DFT results

## SiI4 adsorbed on Si-terminated tetragonal MoSi2(112)
optB88-vdW//rev-vdW-DF2 results
remark: the same calculation in rev-vdW-DF2 missed its lab check; an adsorbate has partly split; some starts fell apart, so it may be short-lived
adsorption energy ΔE$_{ads}$ (exothermic negative): -2.17 eV
E$_{form}$ (ref. HI(g), SiH$_{4}$(g), H$_{2}$(g)): -4.90 eV

## Ir(111) with adsorbed (CH$_{3}$)$_{3}$CNH$_{2}$
RPBE//rev-vdW-DF2 results
remark: the same calculation in rev-vdW-DF2 missed its lab check
adsorption energy ΔE$_{ads}$ (exothermic negative): -0.43 eV
E$_{form}$ (ref. CH$_{4}$(g), NH$_{3}$(g), H$_{2}$(g)): 2.90 eV

## AlMe3 adsorbed on hydroxylated wurtzite ZnO(10-10), with 3.0 terminal OH, 3.0 bridging OH and 3.0 H2O per nm², adsorbed without dissociation, 0.75/nm²
HSE06-D3//r2SCAN+rVV10 results
remark: not checked against measurements; counts from the monomer, though the vapour can be largely dimers; a bond of the surface opens
adsorbate binding energy E$_{b}$ (more negative = stronger binding): -1.62 eV

## Al(CH3)2I adsorbed on Mo(321)
r2SCAN+rVV10//rev-vdW-DF2 results
remark: the same calculation in rev-vdW-DF2 missed its lab check; some starts fell apart, so it may be short-lived
adsorption energy ΔE$_{ads}$ (exothermic negative): -3.52 eV
E$_{f}$ (vs. Al(s), CH$_{4}$(g), HI(g), H$_{2}$(g)): -3.19 eV